With SevenNet-l3i5 (machine-learned potential), we obtain for Bi$_2$Ag$_3$SbSe$_6$ (P$\bar{3}$m1) an E$_{form}$ of -0.24 eV atom⁻¹.
Calculations on ZrMoTe8 (P422) with DFT (PBE) yield an E$_{form}$ of -0.35 eV atom⁻¹.
With PET-OMat-S (machine-learned potential), we obtain for VReS2Te2 (P-6m2) (remark: doubtful: it includes the strain energy of another functional's geometry) an E$_{form}$ of -0.30 eV atom⁻¹.
Calculations on GaYO$_3$ (C2/m) with DFT (r2SCAN) (remark: doubtful: it includes the strain energy of another functional's geometry) yield an E$_{form}$ of -2.87 eV atom⁻¹.
Calculations on Zn$_4$CdSe$_5$ (I$\bar{4}$m2) with DFT (PBEsol) yield an E$_{form}$ of -0.64 eV atom⁻¹.
Calculations on NiRu$_2$ (P$\bar{6}$2m) with DFT (PBEsol) yield an E$_{form}$ of 0.11 eV atom⁻¹.
With PBE+D3, we obtain for Hg3P2 (Pn-3m) an E$_{form}$ of 0.51 eV atom⁻¹.
Calculations on InB$_3$N$_2$P$_2$ (P$\bar{6}$m2) with DFT (LDA) yield an E$_{form}$ of 0.48 eV atom⁻¹.
Calculations on ZnHg$_2$Cd$_3$Te$_6$ (P3m1) with DFT (PBE) yield an E$_{form}$ of -0.36 eV atom⁻¹.
Calculations on Hf$_2$SrSnO$_6$ (Amm2) with DFT (r2SCAN) yield an E$_{form}$ of -3.13 eV atom⁻¹.
With DFT (PBEsol), we obtain for HfPbLi$_2$Se$_4$ (Pmm2) an E$_{form}$ of -1.03 eV atom⁻¹.
With DFT (PBEsol), we obtain for Co$_3$Mg$_2$O$_5$ (Imm2) an E$_{form}$ of -1.46 eV atom⁻¹.
Calculations on CoNiO2 (P4/mmm) with DFT (PBE) (remark: not the ground state; doubtful) yield an E$_{form}$ of -0.53 eV atom⁻¹.
Calculations on InScY$_2$N$_4$ (R$\bar{3}$m) with DFT (r2SCAN) yield an E$_{form}$ of -1.49 eV atom⁻¹.
With DFT (LDA), we obtain for GaScO3 (Cm) (remark: doubtful: it includes the strain energy of another functional's geometry) an E$_{form}$ of -2.95 eV atom⁻¹.
Calculations on VZrSi$_2$ (Pmmm) with PET-OMat-S (machine-learned potential) yield an E$_{form}$ of -0.34 eV atom⁻¹.